First-principles data

| Formula | System | Functional | a_iso(¹⁷O) [MHz] | Anisotropic part b of the ¹⁷O hyperfine interaction (A∥ = a_iso + 2b) [MHz] | Nuclear quadrupole coupling constant of ¹⁷O [MHz] | net unpaired spin inside the atomic Voronoi polyhedron [electrons] |
|---|---|---|---|---|---|---|
| baddeleyite-type hafnium(IV) oxide | point defect Rh_{i}, charge +2, spin 1/2, about Ci symmetry, nucleus: O with 1 Rh at 2.01 Å and 3 Hf at 2.16 to 2.19 Å, 2.01 Å from the atom with the most spin, mean of 2 alike | PBEsol on HSE06 geometries | -1.91 | -1.36 | -4.76 | 0.005 |